Within PBEsol, Y6N5F (C2/m) ((001) biaxial strain, ε_∥ = +2%, ε_⊥ = 0) is found to have an electronic DOS in a window of about ±0.4 eV centered on the Fermi energy of 0.213 states/eV per atom, an energy difference ΔE with respect to the unstrained lattice of 12.25 meV per atom and a mean biaxial stress (tension positive) of 6.734 GPa. Y2TeS (R3m) was studied in HSE03, where its volume per atom equals 24.7 A^3/atom. NiMoNb2 (Fm-3m) was studied in PBEsol, where its bulk elastic modulus equals 216 GPa. Within PBE0-1/3, B8AsP3Sb4 (C2) is found to have a computed band gap of 2.64 eV. GaLaCaSi (Amm2) was studied in LDA, where its electronic DOS in a window of about ±0.2 eV centered on the Fermi energy equals 0.485 states/eV per atom and its average Fermi velocity equals 2.994 10⁵ m/s. Within vdW-DF-C09, Au9ZnGa2 (P4/mmm) (remark: doubtful: it includes the strain energy of another functional's geometry) is found to have an enthalpy of formation of -0.08 eV/atom. PtCo7 (Fm-3m) ((001) plane strained biaxially by +3%) was studied in PET-OMat-S (machine-learned potential), where its volume per atom equals 11.9 A^3/atom. Within EAM (force field), AuCu2Ag5 (Pmm2) is found to have a volume per atom of 15.9 A^3/atom. Within HSE06, NiAs-type SnIr (P = 3 GPa) is found to have an electronic DOS in a window of about ±0.2 eV centered on the Fermi energy of 0.278 states/eV per atom and an average Fermi velocity of 10.49 10⁵ m/s. BiInAu2Sn (P3m1) was studied in MACE-MPA-0 (machine-learned potential) (remark: without LO-TO splitting), where its highest Γ-point phonon frequency equals 150 cm-1. Within mBEEF, Pd2ZrO6 (P-31m) is found to have an enthalpy of formation of -1.63 eV/atom. PtSn2S6 (P-3m1) was studied in rev-vdW-DF2, where its bulk elastic modulus equals 40 GPa.